Calculated properties

HSE06 run on zinc blende Si0.5Ge0.5 (F-43m), Pd_Si center, an ordered alloy, charge +1, spin 1/2, about C3v symmetry, nucleus: Ge with 4 Si at 2.40 to 2.41 Å, 7.96 Å from the atom with the most spin, mean of 3 alike (remark: sensitive to the k-mesh; the isotropic part lacks core polarization) finished: ⁷³Ge A-tensor principal component with the smallest absolute value = -2.13 MHz, principal HFCC A(⁷³Ge), intermediate in magnitude = -2.24 MHz, largest-magnitude principal value of the ⁷³Ge hyperfine tensor = -4.44 MHz
r²SCAN+rVV10 run on Si(110) with every top Si atom bearing a single H, etch step (*Si)(*SiH)SiI2 + I(g) → (*Si)SiI3 + *SiH• (I• breaking the Si-Si chain bond; once the site has reacted with 1 HI), 1.25 nm² slab cell (remark: other bonds change too; without the halogen atom's spin-orbit coupling) finished: ZPE(product) − ZPE(separated reactants) = -0.01 eV
HSE06 on r²SCAN geometries run on amorphous In-Ga-Zn-O (In:Ga:Zn = 1:4:1), O atom (bonded to 2 In and 1 Ga; to 2 In, 1 Ga and 1 Zn without the defect; 3.99 Å from the defect) at interstitial H (charge -1; as H on metal; nearest metals Ga at 1.7 Å, Zn at 1.8 Å, Ga at 2.8 Å, Ga at 3.0 Å and Ga at 3.1 Å) (remark: such values missed their lab check; a learned potential made the glass; usually not the lowest form at this charge) finished: C_Q(¹⁷O) = 4.96 MHz
r²SCAN+rVV10//rev-vdW-DF2 run on O adatom on Ir(211) already carrying 9.1 CO species/nm², slab cell with a surface area of 1.09 nm² (remark: the same calculation in rev-vdW-DF2 missed its lab check on clean surfaces) finished: formation energy referenced to gas-phase H2O and H2 = 1.05 eV, ΔΔE_ads vs. clean surface (positive = weaker binding) = 1.27 eV
G0W0@ωB97X-D3(BJ)//ωB97X-D3(BJ) run on gaseous Zr(NEtMe), name: (ethylmethylamido)zirconium (remark: not checked against measurements; a ground state's spin is unsure) finished: binding energy of occupied level 13, counted from the highest, with levels of like energy grouped = 19.4 eV, binding energy of occupied level 14, counted from the highest, with levels of like energy grouped = 21.9 eV, binding energy of occupied level 15, counted from the highest, with levels of like energy grouped = 24.1 eV, binding energy of occupied level 16, counted from the highest, with levels of like energy grouped = 27.4 eV, binding energy of occupied level 17, counted from the highest, with levels of like energy grouped = 36.2 eV, binding energy of occupied level 18, counted from the highest, with levels of like energy grouped = 37.2 eV
LDA run on cation–anion co-doped tetragonal ZrO2 (P42/nmc) with La on 3.12% of cation sites and H on 1.56% of anion sites, zero stress, one Zr31LaO63H special quasirandom structure (SQS) (remark: the same calculation in r2SCAN+rVV10 missed its lab check) finished: energy relative to the polar o-phase (Pca2_1) = 14.7 meV per formula unit
rev-vdW-DF2 run on Al(Me-amd)(CH3)2 on cobalt (0001), Me-amd: N,N'-dimethylacetamidinate (remark: this method missed its lab check on binding energies) finished: harmonic Gibbs free energy of adsorption at 10 Pa and 200 °C = -0.03 eV
ωB97M-V//r²SCAN+rVV10 run on SrF2 bulk (Fm-3m), etch reaction SrF2(s) + TMEDA(g) → SrF2(TMEDA)(g) (TMEDA = tetramethylethylenediamine) (remark: only r2SCAN+rVV10 has a lab check's verdict) finished: overall reaction energy per removed atom = 3.09 eV
PBEsol on r²SCAN+rVV10 geometries run on ferroelectric Pca2_1 Hf0.5Zr0.5O2(001) film sandwiched between Ir(111) electrodes under short-circuit conditions, 8-cation-layer film, cation-ordered, fcc Ir electrodes strained to the film's lattice, monodomain, sharp interfaces, polarization referenced to the cubic fluorite phase (remark: the same calculation in HSE06 missed its lab check; the electrode is strained by up to 6.7%) finished: p-type SBH (polarization into the interface) = 1.24 eV
HSE06-D3(BJ)//r²SCAN+rVV10 run on α-cristobalite SiO2(101) with 4.9 single silanols per nm², reaction Mg-O-H* + ZrCl4 → Mg-O-ZrCl3* + HCl (next cycle's ligand exchange; following O-H* + MgCp2 → O-Mg(C5H5)* + CpH and then O-Mg(C5H5)* + H2O → O-Mg(OH)* + CpH; the grafted Mg is bonded to two O and one OH of the surface), 1.63 nm² cell (remark: not checked against measurements; includes a rearrangement of the surface; other bonds change too; the reference surface relaxed to a lower form; the starting fragment isn't quite the equation's; the surface rearranged as it relaxed) finished: ΔE_ads of the pre-reaction complex (negative when bound) = -2.36 eV
r2SCAN run on monoclinic HfO2, (N_O–Ti_Hf) defect complex, charge state -1, at the O site coordinated by 4 Hf at 2.14–2.25 Å (remark: such values missed their lab check) finished: O 1s EB(defective) − EB(pristine) in the initial-state picture for an atom 3.2 Å from the defect centre = -0.18 eV, initial-state O 1s core-level binding-energy shift relative to the perfect crystal, averaged over 2 atoms 3.3 Å from the defect center = -0.23 eV, O 1s EB(defective) − EB(pristine) in the initial-state picture for an atom 3.4 Å from the defect centre = -0.20 eV, O 1s EB(defective) − EB(pristine) in the initial-state picture for an atom 3.6 Å from the defect centre = -0.19 eV, O 1s EB(defective) − EB(pristine) in the initial-state picture for an atom 4.7 Å from the defect centre = -0.30 eV
r2SCAN run on amorphous In-Ga-Zn-O (In:Ga:Zn = 1:2:1), Ga atom (neighbours O at 1.84, 1.85 and 1.91 Å; H at 1.64 Å; nearest metal Zn at 2.71 Å; 1.64 Å from the defect) at an O vacancy holding one H (charge +1; as H on metal; the missing O was bonded to 2 In and 1 Ga; nearest metals Ga at 1.9 Å, In at 2.3 Å, In at 2.3 Å, Zn at 3.0 Å and In at 3.7 Å) (remark: not checked against measurements; a learned potential made the glass; without the cell's charged background, about 0.2 eV higher per unit of positive charge; with the core hole its sign may differ) finished: Ga 1s binding energy shift in the initial-state approximation, relative to the Ga mean in the pristine film = 0.36 eV, initial-state Ga 1s core-level binding energy shift relative to the same atom in the defect-free structure = 0.46 eV